Calculated properties

r2SCAN+rVV10 run on Ba₂ZnP₂ (space group No. 72) finished: specific heat cv at 298 K = 0.295 kJ/(kg K)
DFT-r2SCAN run on BaMo₂O₄(PO₄)₂ (space group No. 14) finished: specific heat cv at 298 K = 0.489 kJ/(kg K)